diamond cubic Si in Fd-3m, B on Si's site next to Ga on Si's site, charge -1, spin 1/2, about C3v symmetry, nucleus: Si with 4 Si at 2.36 to 2.37 Å, 5.77 Å from the atom with the most spin, mean of 3 alike
functional: HSE06 hybrid DFT
remark: probably depends on the cell's size; the isotropic part lacks core polarization
²⁹Si a_iso: -2.75 MHz
anisotropic ²⁹Si hyperfine constant b (A∥ = a + 2b): -1.47 MHz